Simulation summary

β-Al2TiO5 (Cmcm) (+2.4% uniaxial strain along [010]) was studied in DFT-HSE06, where its computed smallest valence-to-conduction band gap at the same k-point equals 4.982 eV.
Al2In3NAs4 (Cm) was studied in DFT-PBEsol, where its volume equals 22.8 Å³ per atom.
Within DFT (LDA), CdGa2GeAs4 (#121) is found to have a modulus of rigidity (Hill average) of 37.96 GPa, a modulus of elasticity (Hill average) of 96.05 GPa, an elastic modulus C11 of 104.3 GPa, an elastic modulus C12 of 50.76 GPa, an elastic modulus C13 of 51.00 GPa and an elastic modulus C33 of 99.46 GPa.
Within DFT-PBEsol, La2InAl (Fm-3m) is found to have an elastic modulus C44 of 45.22 GPa, an isotropically averaged Drude plasma energy of 3.087 eV, a direction-averaged ρλ of 31.59 10⁻¹⁶ Ω m² and a Poisson's ratio νH in the Hill approximation of 0.300.
Within DFT-PBEsol, CdMgZnSSe2 (#9) (+1.5% uniaxial strain along [010]) is found to have a ΔE vs. the undeformed cell of 0.907 meV atom⁻¹ and a tension-positive uniaxial stress of 0.798 GPa.
ordered Ba0.8Ca0.2S (#166) was studied in DFT-HSE06, where its formation energy per atom equals -2.29 eV atom⁻¹.
CoIn (#221) was studied in DFT-PBEsol, where its magnetic moment per atom equals 0.14 μ_B/atom.
AgNa2BiBr6 (#146) was studied in DFT-r2SCAN, where its crystal density equals 4.558 g/cm³, its average nearest-neighbor distance ⟨dNN⟩ equals 2.863 Å, its lattice parameter a equals 7.330 Å, its lattice parameter c equals 19.78 Å and its average nearest-neighbor distance at the 6-coordinate Ag site equals 2.887 Å.
Within r2SCAN+D3(BJ), Hf2PtS5Se (P3m1) (+2% uniaxial strain along [1-100]) is found to have a mean ε_trans of -0.481 %.
Within DFT-PBEsol, In2AlN3 (#164) (+0.8% biaxial strain in the (0001) plane) is found to have a ΔE vs. the undeformed cell of 1.884 meV atom⁻¹ and a mean biaxial stress (tension positive) of 3.545 GPa.
ScRuPtSn (#119) was studied in DFT-PBEsol, where its K0 equals 181 GPa.
Within DFT-PBEsol, CuAgSn8 (#21) is found to have a volume of 24.1 Å³ per atom.